Within DFT-r2SCAN, Ca3Ru2O7 (bilayer calcium ruthenate) [Cmc21] (for T = 600 K) is found to have a frequency below which heat is carried (50%) of 71 cm-1 and a frequency below which heat is carried (90%) of 210 cm-1.
YO(NO3) [Pcca] was studied in r²SCAN and r²SCAN+rVV10, where its highest polar longitudinal frequency equals 1665 cm-1.
MgFe2O4 [Fd-3m] was studied in r²SCAN+U, where its rms displacement along one axis at 0 K (Mg) equals 0.049 Å, its rms displacement along one axis at 0 K (Fe) equals 0.039 Å and its rms displacement along one axis at 0 K (O) equals 0.053 Å.
SbO2F [Cc] (for T = 300 K) was studied in DFT-r2SCAN, where its cubic forces at classical thermal displacements percent of harmonic equals 14, its four phonon percent of heat carrying phonons scattering equals 4 and its tunnelling percent of conductivity equals 2.
BaBi2O6 [P-31m] was studied in DFT-r2SCAN, where its strongest infrared line equals 434 cm-1, its strongest infrared line's intensity equals 2965 km/mol, its total infrared intensity equals 5366 km/mol and its highest polar longitudinal frequency equals 572 cm-1.
Within DFT-r2SCAN, KTe3O6F [R-3] is found to have a formation energy of -1.42 eV/atom.
YHfF7 [P21] was studied in DFT-r2SCAN, where its strongest infrared line equals 477 cm-1, its strongest infrared line's intensity equals 618 km/mol, its total infrared intensity equals 3187 km/mol and its highest polar longitudinal frequency equals 648 cm-1.
Within HSE06 with spin–orbit coupling, electrons in KSrNb2O6F [Immm] is found to have a Seebeck coefficient at 900 K (doping 1e+18 per cm³) of -632 μV/K, a Seebeck coefficient at 900 K (doping 1e+19 per cm³) of -434 μV/K, a Seebeck coefficient at 900 K (doping 1e+20 per cm³) of -237 μV/K and a Seebeck coefficient at 900 K (doping 1e+21 per cm³) of -61 μV/K.